When the initial uptake of (2,4-dimethylpentadienyl)(ethylcyclopentadienyl)ruthenium after the inhibitor trimethoxy(propyl)silane (100 Pa; a layer with a one-molecule gap in each cell wherever it stays) on bare TiN(100) vs. amorphous SiO2 (4.1 OH nm⁻²) (precursor at 10 Pa) is calculated with transition-state theory on r2SCAN+rVV10 (no better than guessing on published processes) (remark: this method missed its lab check on sticking probabilities; first steps on ideal surfaces, not a film's selectivity; one patch of a glass that a learned potential made; the limits are for a further step that takes 1 s or no time; the slab has a lower form; this approach missed its lab check on selectivity; uptake on SiO2 is rough; uptake on TiN(100) may be too high), the lower-bound estimate of the decadic logarithm of the uptake-rate ratio of TiN(100) to SiO2 at 250 °C is 0.0, the lower-bound estimate of the decadic logarithm of the uptake-rate ratio of TiN(100) to SiO2 at 350 °C is -2.7, the log10 of the TiN(100)/SiO2 uptake rate ratio, upper limit, at 250 °C is 2.6 and the log10 of the TiN(100)/SiO2 uptake rate ratio, upper limit, at 350 °C is 1.1.